crystal, space group, theory, D(E) averaged from about 0.2 eV below to about 0.2 eV above EF [states/eV per atom]
Au2InBi2, "P6_3/mmc, no. 194", rSCAN, 0.347